Task: estimate the HSE06 result for the point defect $\mathrm{Sc_{Mg}}$ in Li$_2$MgBr$_4$ in #65.
Answer: transition level above valence band (+1/0) 3.98 eV, transition level below conduction band (+1/0) 1.82 eV, transition level above valence band (0/-2) 5.76 eV and transition level below conduction band (0/-2) 0.04 eV

Task: estimate the HSE06 result for the point defect $\mathrm{N_{O}}$ in gallium(III) iodate (Ga(IO$_3$)$_3$) in #173 (6c lattice site at (0.13, 0.55, 0.79) in reduced coordinates).
Answer: transition level above valence band (0/-1) 2.17 eV and transition level below conduction band (0/-1) 2.74 eV

Q: What does r2SCAN+rVV10 with HSE06 band edges give for K on Ba's site in Ba13Sn8Si6As22 in I-42m (site 2a at 0 0 0)?
A: The transition level above valence band (0/-1) is 0.03 eV and the transition level below conduction band (0/-1) is 1.15 eV.

Q: What does r2SCAN+rVV10 with HSE06 band edges give for the point defect $\mathrm{H_{i}}$ in dibismuth tritelluride (Bi$_2$Te$_3$) in #12?
A: The transition level above valence band (+1/0) is 0.54 eV and the transition level below conduction band (+1/0) is 0.00 eV.

Task: estimate the HSE06 result for Al on Mg's site in Mg3MoN4 in Pmn21 (site 4b at 0.25 0.33 0.5) (remark: further charges may be stable).
Answer: transition level above valence band (+1/0) 3.62 eV and transition level below conduction band (+1/0) 0.63 eV

Task: estimate the DD-RSH-CAM result for the point defect $\mathrm{H_{i}}$ in Cd$_3$Se$_2$S in #9.
Answer: transition level above valence band (+1/0) 2.17 eV and transition level below conduction band (+1/0) 0.02 eV

Q: What does r2SCAN with HSE06 band edges give for the point defect $\mathrm{Fe_{Ca}}$ in K2NiF4-type calcium orthosilicate in #139?
A: The transition level above valence band (-1/-2) is 5.73 eV and the transition level below conduction band (-1/-2) is 0.40 eV.

Q: What does HSE06 give for the $\mathrm{V_{Sb}}$–$\mathrm{H_{i}}$ center in gallium(III) antimonide (GaSb) (remark: v_Sb–H_i(-1) can rearrange into a lower defect; v_Sb–H_i can rearrange into a lower defect)?
A: The transition level above valence band (0/-1) is 0.69 eV and the transition level below conduction band (0/-1) is 0.07 eV.

Q: What does r2SCAN with HSE06 band edges give for interstitial H in Ba4La3F17 in P1 (remark: further charges may be stable)?
A: The transition level above valence band (+1/-1) is 4.72 eV and the transition level below conduction band (+1/-1) is 3.56 eV.

Task: estimate the HSE06 result for the $\mathrm{Ga_{Zn}}$–$\mathrm{V_{O}}$ center in indium gallium zinc oxide (InGaZnO$_4$) in #10 (ordered alloy structure).
Answer: transition level above valence band (+3/+1) 2.19 eV and transition level below conduction band (+3/+1) 0.80 eV

Task: estimate the r2SCAN with HSE06 band edges result for the point defect $\mathrm{Sr_{i}}$ in strontium tellurate (SrTeO$_4$) in #60 (remark: further charges may be stable).
Answer: transition level above valence band (+2/0) 3.19 eV and transition level below conduction band (+2/0) 1.13 eV

Q: What does DD-RSH-CAM give for the point defect $\mathrm{H_{i}}$ in SiSeS in #65?
A: The transition level above valence band (+1/-1) is 2.25 eV and the transition level below conduction band (+1/-1) is 1.55 eV.

Q: What does r2SCAN+rVV10 with HSE06 band edges give for the point defect $\mathrm{Fe_{Mg}}$ in AgMg$_2$InTe$_4$ in #121?
A: The transition level above valence band (+1/0) is 0.55 eV, the transition level below conduction band (+1/0) is 1.51 eV, the transition level above valence band (0/-1) is 1.75 eV and the transition level below conduction band (0/-1) is 0.30 eV.

Task: estimate the HSE06 result for the point defect $\mathrm{H_{i}}$ in LN-type zinc tin trioxide.
Answer: transition level above valence band (+1/0) 3.13 eV and transition level below conduction band (+1/0) 0.01 eV

Task: estimate the r2SCAN+rVV10 with HSE06 band edges result for the point defect $\mathrm{O_{F}}$ in Te$_2$O$_3$F$_2$ in #2 (Wyckoff 2i, at 0.18 0.46 0.71 in direct coordinates) (remark: further charges may be stable).
Answer: transition level above valence band (+1/-1) 1.43 eV and transition level below conduction band (+1/-1) 3.23 eV

Task: estimate the HSE06 result for the point defect $\mathrm{H_{i}}$ in Sr$_3$SbBO$_3$ in #194.
Answer: transition level above valence band (+1/-1) 1.42 eV and transition level below conduction band (+1/-1) 1.50 eV

Q: What does PBE0 give for the $\mathrm{S_{O}}$–$\mathrm{W_{Hf}}$ center in monoclinic hafnium dioxide in #14 (remark: some electrons of S_O–W_Hf(-3) may be the host's own; a level of S_O–W_Hf may be missing)?
A: The transition level above valence band (-1/-3) is 5.77 eV.

Task: estimate the r2SCAN with HSE06 band edges result for Ca vacancy in CaZn(CO3)2 in R-3.
Answer: transition level above valence band (-1/-2) 2.04 eV and transition level below conduction band (-1/-2) 4.14 eV

Q: What does HSE06 give for the point defect $\mathrm{Cl_{S}}$ in zirconium trisulphide (ZrS$_3$) in #11 (Wyckoff position 2e at (0.74, 0.25, 0.45))?
A: The transition level above valence band (+1/0) is 1.86 eV and the transition level below conduction band (+1/0) is 0.12 eV.

Task: estimate the DD-RSH-CAM result for the point defect $\mathrm{Al_{Mg}}$ in MgZnSe$_2$ in #122.
Answer: transition level above valence band (+1/0) 3.80 eV and transition level below conduction band (+1/0) 0.04 eV

Task: estimate the HSE06 result for the point defect $\mathrm{Y_{Ba}}$ in double perovskite Ba$_2$YSbO$_6$.
Answer: transition level above valence band (+1/-1) 4.21 eV, transition level below conduction band (+1/-1) 1.51 eV, transition level above valence band (-1/-3) 4.52 eV and transition level below conduction band (-1/-3) 1.21 eV

Task: estimate the HSE06 result for the point defect $\mathrm{N_{S}}$ in BiInS$_3$ in #62 (4c lattice site at (0.31, 0.25, 0.71) in reduced coordinates) (remark: further charges may be stable).
Answer: transition level above valence band (+3/-1) 1.11 eV and transition level below conduction band (+3/-1) 1.06 eV

Q: What does HSE06 give for Mn on Ba's site in Ba3P6O6N8 in P-3 (site 2d at 1/3 2/3 0.11)?
A: The transition level above valence band (0/-1) is 4.46 eV, the transition level below conduction band (0/-1) is 1.57 eV, the transition level above valence band (-1/-2) is 5.55 eV and the transition level below conduction band (-1/-2) is 0.47 eV.

Q: What does HSE06 give for the point defect $\mathrm{N_{Se}}$ in BaAg$_2$SnSeS$_3$ in #1?
A: The transition level above valence band (0/-1) is 0.04 eV and the transition level below conduction band (0/-1) is 1.17 eV.

Task: estimate the DD-RSH-CAM result for the point defect $\mathrm{V_{Zn}}$ in Sr$_2$ZnBiP in #11.
Answer: transition level above valence band (0/-1) 0.31 eV, transition level below conduction band (0/-1) 0.61 eV, transition level above valence band (-1/-2) 0.37 eV and transition level below conduction band (-1/-2) 0.56 eV

Task: estimate the r2SCAN with HSE06 band edges result for the point defect $\mathrm{V_{Ag}}$ in silver tetrathioarsenate (Ag$_3$AsS$_4$) in #121 (on the 2a site, fractional coordinates 0, 0, 0).
Answer: transition level above valence band (0/-1) 0.09 eV and transition level below conduction band (0/-1) 1.43 eV

Task: estimate the HSE06 result for the point defect $\mathrm{P_{S}}$ in orpiment (diarsenic trisulfide) in #14 (Wyckoff position 4e at (0.17, 0.1, 0.15)).
Answer: transition level above valence band (+1/0) 0.70 eV, transition level below conduction band (+1/0) 2.02 eV, transition level above valence band (0/-1) 1.32 eV and transition level below conduction band (0/-1) 1.41 eV

Task: estimate the DD-RSH-CAM result for Ca vacancy in C4H4CaO6 in C2/c (remark: further charges may be stable).
Answer: transition level above valence band (0/-2) 4.66 eV and transition level below conduction band (0/-2) 4.45 eV

Q: What does HSE06 give for the point defect $\mathrm{O_{i}}$ in Ba(NO$_3$)Cl in #62?
A: The transition level above valence band (+2/+1) is 0.38 eV, the transition level below conduction band (+2/+1) is 4.52 eV, the transition level above valence band (+1/0) is 1.00 eV, the transition level below conduction band (+1/0) is 3.90 eV, the transition level above valence band (0/-2) is 3.93 eV and the transition level below conduction band (0/-2) is 0.97 eV.

Q: What does r2SCAN with HSE06 band edges give for the point defect $\mathrm{Pb_{Bi}}$ in BiB$_2$O$_4$F in #145?
A: The transition level above valence band (0/-1) is 1.50 eV and the transition level below conduction band (0/-1) is 4.45 eV.

Q: What does HSE06 give for the point defect $\mathrm{Cd_{Ag}}$ in fischesserite Ag$_3$AuSe$_2$?
A: The transition level above valence band (+1/0) is 0.89 eV and the transition level below conduction band (+1/0) is 0.00 eV.

Task: estimate the PBE0 result for the $\mathrm{S_{O}}$–$\mathrm{Sn_{Ga}}$ center in monoclinic gallia.
Answer: transition level above valence band (+3/+1) 1.53 eV